With r2SCAN, we obtain for AsSZr(100) surface (No. 71) (8.9 Å thin film) a near-Fermi-level density of states (DOS, window half-width ≈ 0.2 eV) of 0.118 states/eV per atom.